formula	symmetry	case	method	remark	result	observed
In2Al4P5Sb	P3m1	neutral interstitial In (In_i), simulation box of 36 atoms	DSH	doubtful	total spin magnetic moment of the cell 0.500 μ_B; maximum atom-resolved spin moment 0.009 μ_B	-
In2HfSiO7	Cm	(010) face, 4.4 Å thick layer	DFT-HSE06	-	computed bandgap 3.68 eV	-
Ag4TeO5	I4/m	(001) surface, 5.9 Å film	DFT-HSE06	-	computed bandgap 1.01 eV	-
Sc7InN8	P4/mmm	Y substitutional on Sc (YSc) (site 1 of 4), dopant: Y, 7.14%	DFT-HSE06	-	computed width of the largest electronic gap close to E_F 1.064 eV; computed E_LUMO − E_HOMO 1.064 eV	-
RuPtP	F-43m	(110) face, 7.8 Å thick layer	DFT-r2SCAN	-	E_vac − E_F 4.82 eV	-
Y2RuNi	Fm-3m	neutral Y vacancy (VY), 32-atom simulation cell, with respect to the elemental phases	SevenNet-l3i5 (machine-learned potential)	-	E_form 2.78 eV	-
Sr3Bi2	R-3c	neutral Bi vacancy, 30-atom cell	r²SCAN+rVV10	-	total spin magnetic moment of the cell 1 μ_B; maximum atom-resolved spin moment 0.050 μ_B	-
Ba4PtPdBr2	P2/m	neutral Pd-on-Br antisite (site 2 of 2), 32-atom cell, from the pure elements	DFT-PBEsol	-	E_form 3.30 eV	-
TaPd	P4/mmm	(110) face, 9.8 Å thick layer	DFT-HSE06	doubtful: it includes the strain energy of another functional's geometry	surface formation energy 2.48 J/m2	-
chalcopyrite CdSiAs2	-	Cl substitutional on As (ClAs), substitution level 1/16	DFT-HSE06	-	computed width of the largest electronic gap close to E_F 0.966 eV; computed E_LUMO − E_HOMO 0.966 eV	undoped CdSiAs2 (I-42d): band gap = 1.6 eV
In3GaSb3As	Pm	-	DFT-HSE06	-	computed bandgap 0.26 eV	-
Ni2AgIn	P-6m2	Hg substitutional on Ag (HgAg) (site 2 of 3), substitution level 1/9	DFT-HSE06	-	substitutional energy -0.56 eV	-
Ti2Ni	I4/mcm	(100) face, 11.9 Å thick layer	BEEF-vdW	-	E_vac − E_F 3.46 eV	-
orthorhombic LaInO3	-	Ga substitutional on In (GaIn), dopant: Ga, 25%	DFT-PBEsol	-	computed width of the largest electronic gap close to E_F 2.977 eV; computed E_LUMO − E_HOMO 2.977 eV	-
Ca2PtO4	Cmmm	neutral Ca vacancy (VCa), simulation box of 28 atoms	r²SCAN+D3(BJ)	-	total spin magnetic moment of the cell 1.925 μ_B; maximum atom-resolved spin moment 0.189 μ_B	-
Pd3AuBi2Sb6	R-3	(0001) face, 11.1 Å thick layer	DFT-HSE06	doubtful: it includes the strain energy of another functional's geometry	surface formation energy 0.75 J/m2	-